Formula & Case & Functional & Remark & Segregation energy from the same sort of site in bulk NiAl (negative if bound) (most stable site) [eV] \\
\hline
S on the Ni site at the Σ3 (111)[11̄0] symmetric tilt grain boundary of CsCl-type NiAl & number of solute atoms per unit GB area = 1.76 nm⁻² & r2SCAN meta-GGA & not checked against measurements & -1.56 \\